Simulation summary

MACE-MPA-0 (machine-learned potential) run on Ba2AuO2Cl [R-3m, rhombohedral] finished: C44 = 10.43 GPa, νH = 0.351, vL (polycrystal) = 3.184 km s⁻¹, speed of sound (shear waves, polycrystal) = 1.527 km s⁻¹, Debye temperature ΘD from the average sound velocity = 169.8 K